Simulation summary

MgLi₂SnSSe₃ in Cm / DFT-PBEsol / static εr: 8.0
CuMg₂GaS₄ in I4̄ / DFT-PBEsol / static εr: 8.3
RbMgTlF₄ in I4mm, (001)-plane biaxial strain: +1.2% / DFT-r2SCAN / static εr: 14.8
MgZnO₂ in R3m, under an applied pressure of 4 GPa / DFT-r2SCAN / static εr: 6.8
Sc₂In₂AlN₅ in R3m / DFT-PBEsol / static εr: 38.3
Li₂CaMgBr₄Cl₂ in P1, +2% strain applied along the [010] axis / DFT-PBEsol / static εr: 9.0
CdZn₃SeTe₃ in Amm2, (010)-plane biaxial strain: -0.5% / DFT-r2SCAN / static εr: 10.4
RbMgAs₃O₆ in R3 / DFT-PBEsol / static εr: 7.1
Mg₂Cd₃SSe₄ in R3m, (0001)-plane biaxial strain: +1.5% / DFT-r2SCAN / static εr: 8.6
CsBaSrO₆I in R3 / DFT-PBEsol / static εr: 12.3
Sr₂CdO₃ in Immm / r²SCAN+D3(BJ) / static εr: 26.0
Y₂GeO₅ in Cmc2₁, lattice fixed to that of Bi₂GeO₅ / DFT-PBEsol / static εr: 17.9